First-principles data

Crystal  Symmetry  Method  Remark  Result
hafnium niobium sulfide Hf₃NbS₈  P3̄m1  r²SCAN+rVV10  -  near-Fermi-level density of states (DOS, window half-width ≈ 0.4 eV) 0.330 states/eV per atom
titanium platinum selenide Ti₃PtSe₈  P3̄m1  BEEF-vdW  doubtful: it relaxed to a cell whose proportions differ from the given one's by over 8%  near-Fermi-level density of states (DOS, window half-width ≈ 0.4 eV) 0.373 states/eV per atom
Nb₂CrMn₃ intermetallic  P4/mmm  r²SCAN  -  near-Fermi-level density of states (DOS, window half-width ≈ 0.4 eV) 0.935 states/eV per atom; maximum phonon frequency at Γ (simulation cell) 308.3 cm^-1
Sr₂Mg₃CdIn₂Sn₂  C2  PBEsol  -  near-Fermi-level density of states (DOS, window half-width ≈ 0.4 eV) 0.282 states/eV per atom; maximum phonon frequency at Γ (simulation cell) 251.1 cm^-1; energy relative to the composition-weighted average of SrMg₂InSn and SrCd₂InSn in their I4mm forms -6.382 meV per atom
Ta₂CO  P4/mmm  r²SCAN  -  near-Fermi-level density of states (DOS, window half-width ≈ 0.4 eV) 0.455 states/eV per atom
calcium molybdenum oxide CaMo₂O₄  Cmcm  r²SCAN+D3(BJ)  -  near-Fermi-level density of states (DOS, window half-width ≈ 0.4 eV) 0.277 states/eV per atom
CaLaZn intermetallic  Cm  optB88-vdW  -  near-Fermi-level density of states (DOS, window half-width ≈ 0.4 eV) 0.960 states/eV per atom
W2GeP  Cmm2  PBEsol  -  near-Fermi-level density of states (DOS, window half-width ≈ 0.4 eV) 0.349 states/eV per atom